At the DFT (PBEsol) level, S_O (site 3 of 3) in Ta3O7F in Cmmm (doped with 14.3% sulfur) shows a calculated largest energy gap near the Fermi level of 1.613 eV and a calculated energy gap between occupied and unoccupied states of 1.613 eV.
According to DFT (r2SCAN), Cu_Au⁰ in CuAuCs4As2 in C2/m (32-atom cell, chemical potentials of the pure elements) has a ΔE_f of 0.79 eV.
According to PET-OMat-S+D3(BJ) (machine-learned potential), TiAgCuMgS4 in I-4 has a Debye temperature Θ_D from the average sound velocity of 235.2 K.
At the LDA (VWN) level, the Pb2Lu(100) surface in I4/mmm (11.5 Å slab) shows a near-Fermi-level density of states (DOS, window half-width ≈ 0.2 eV) of 0.904 states/eV per atom.
At the optB86b-vdW level, the Sn4Ru(110) surface in Ccce (11.0 Å slab) (remark: doubtful: it includes the strain energy of another functional's geometry) shows a surface energy per unit area of 0.91 J/m².
At the DFT (r2SCAN) level, Zn substituting for Pt in TiPtSi in P63mc (1 in 12) shows a lattice parameter a of 4.123 Å, a unit cell dimension c of 6.218 Å, an avg. dopant–NN distance (7 neighbors) of 2.577 Å and a volume change per atom of -0.675 %.
At the hybrid DFT (HSE06) level, Co8W in I4/mmm (remark: doubtful: it includes the strain energy of another functional's geometry) shows a ΔE_f of 0.11 eV/atom.
At the DFT (r2SCAN) level, Cd2Pr in P6/mmm (remark: doubtful: it relaxed to a cell whose proportions differ from the given one's by over 8%) shows a calculated E_g of 0.00 eV.
At the DFT (LDA) level, the TlYGeBr6(11-20) surface in P312 (10.8 Å slab) shows a CBM depth below vacuum of 3.61 eV.
According to DFT (r2SCAN), the (10-10) surface of In3Sb2 in P-3m1 (12.7 Å film) has an avg. NN distance r_NN of 2.939 Å, an extent of the slab's atomic coordinates along the surface normal of 11.38 Å and a shortest interatomic distance d_min of 2.832 Å.
According to hybrid DFT (HSE06), the TlAg2NaSe2(11-20) surface in P-3m1 (4.5 Å slab) has a calculated min. direct gap of 2.086 eV.
At the DFT (r2SCAN) level, MnPbAgLiCl6 in R3 shows a mean atomic volume of 25.1 Å^3/atom.
According to DFT (LDA), the (111) surface of Mg8SiSn3 in Pm-3m (7.7 Å film) (remark: doubtful: it includes the strain energy of another functional's geometry) has a surface energy per unit area of 0.57 J/m².
According to DFT (r2SCAN), a neutral C vacancy (next to 3 Nb and 3 V) in Nb4VC2N3 in P3m1 (40-atom cell) has a mean outward NN displacement Δr around the defect of 0.065 Å and a largest displacement of a host atom of 0.112 Å.
At the HISS level, Hf2WAl2Ga in C2/m shows a calculated E_g of 0.00 eV.
At the DFT (r2SCAN) level, As_Te (site 2 of 3) in a sheet of Mo2STe3 (substitution level 1/18) shows a lattice parameter a of 3.449 Å, a length of lattice vector b of 5.963 Å, an out-of-plane distance between the outermost atoms of 3.766 Å, an avg. dopant–NN distance (3 neighbors) of 2.563 Å and a ΔA_atom/A_atom of -0.636 %.
According to LAK, Sn_Sb⁰ in Sn4Pd2Sb in R-3m (28-atom cell, chemical potentials of the pure elements) (remark: doubtful: it includes the strain energy of another functional's geometry) has a ΔE_f of -0.06 eV.
According to optPBE-vdW, Co3ZrSc2 in P4/mmm has a mean atomic volume of 15.7 Å^3/atom.
At the DFT (LDA) level, AlTiN in I-4m2 shows a calculated E_g of 0.00 eV.
According to PET-OMat-S (machine-learned potential), Cd2AgLi3Ge2Se6Te2 in P1 has a ΔE_f of -0.59 eV/atom.
At the SevenNet-0 (machine-learned potential) level, the 2H-Au(11-20) surface (8.5 Å slab) shows a surface energy per unit area of 0.85 J/m². Experiment gives Au (fcc, Fm-3m) a mean surface energy of 1.4 J/m².
According to OFR2, BaSi2 in P6/mmm has a near-Fermi-level density of states (DOS, window half-width ≈ 0.2 eV) of 0.619 states/eV per atom and a mean Fermi speed of 5.578 10⁵ m/s.
At the DFT (r2SCAN) level, a (110) slab of La2AsSb (slab thickness ca. 9 Å, Miller indices {100} referred to the underlying cubic lattice) shows an electron work function of 3.82 eV.
According to PBEsol+DMFT, NbTa6 in C2/m has a highest long-lived on-site d-electron moment in the paramagnetic (PM) phase of 0.123 Bohr magnetons, a maximum equal-time d-shell moment of 1.730 Bohr magnetons and a ratio of the quasiparticle effective mass to the band mass of 1.017.